DFT results

HSE run on Ir2 Mo1 Zn1 (P4/mmm, no. 123) (remark: without LO-TO splitting) finished: maximum zone-center phonon frequency (no LO-TO splitting) = 259 cm-1
GGA-PBEsol run on Ac1 H1 Na1 P1 (P4/nmm, no. 129) (remark: without LO-TO splitting) finished: maximum zone-center phonon frequency (no LO-TO splitting) = 972 cm-1
GGA-PBEsol run on As5 Ga1 Sc4 (Imm2, no. 44) (remark: without LO-TO splitting) finished: maximum zone-center phonon frequency (no LO-TO splitting) = 280 cm-1
r²SCAN run on Nb1 Ni5 (Cmmm, no. 65) (remark: without LO-TO splitting) finished: maximum zone-center phonon frequency (no LO-TO splitting) = 271 cm-1
r²SCAN run on Na2 Si1 Sr1 Te4 (I-42m, no. 121) (remark: without LO-TO splitting) finished: maximum zone-center phonon frequency (no LO-TO splitting) = 346 cm-1
GGA-PBEsol run on Ca2 O6 Ru1 Zn1 (I4/m, no. 87), constrained to the Sr₂RuZnO₆ lattice (remark: without LO-TO splitting) finished: maximum zone-center phonon frequency (no LO-TO splitting) = 693 cm-1
MACE-MPA-0 (machine-learned potential) run on Cr1 Na2 S4 Ti1 (P2/m, no. 10), constrained to the Na₂TiCrSe₄ lattice (remark: without LO-TO splitting) finished: maximum zone-center phonon frequency (no LO-TO splitting) = 267 cm-1
r²SCAN run on Ag3 Bi6 Ni2 Pt1 (R-3, no. 148), biaxial ε_∥ = -1%, (0001) plane (remark: without LO-TO splitting) finished: maximum zone-center phonon frequency (no LO-TO splitting) = 165 cm-1